At the PBEsol level, AgAl4 (space group C2/m, No. 12) shows a ρ(300 K) of 6 uOhm cm.